compound, system, theory, remark, activation energy from the adsorbed state [eV], apparent barrier (transition state vs. separated reactants) [eV]
"TiN(111) terminated by a full O overlayer where the next N plane would sit, with one H per three O", "reaction C5H13O3Si* + H2O → C5H14O3Si + OH* at a full inhibitor layer of trimethoxy(propyl)silane (bound by Si(nPr)(OMe)3 + H* → SiC5H13O2* + CH4O; 1.8 per nm²), in-plane cell area 1.62 nm²", optB88-vdW//r2SCAN+rVV10, r2SCAN+rVV10 missed its lab check on layers' densities and losses; a higher saddle may lie on the way, 2.55, 1.84
"chlorinated monoclinic HfO2(-111), with 2.3 terminal Cl and 6.9 bridging Cl per nm²", "reaction Cl* + Hf(OtBu)4 → OtBu* + HfCl(OtBu)3 (Hf(OtBu)4 = tetrakis(tert-butoxo)hafnium), 1.31 nm² cell", r2SCAN+rVV10, this method missed its lab check on barriers; a higher saddle may lie on the way; crowded by its periodic images; includes the strain of a crowded layer, 2.26, 1.29
β-Si3N4(0001) slab with coverages of 6.0 nm⁻² for Si-H and 6.0 nm⁻² for NH, "reaction Si-H* + Hf(NMe2)4 → Si-NMe2* + HfH(NMe2)3 (Hf(NMe2)4 = tetrakis(dimethylamido)hafnium), in-plane cell area 1.50 nm²", r2SCAN+rVV10, this method missed its lab check on barriers, 1.30, 0.46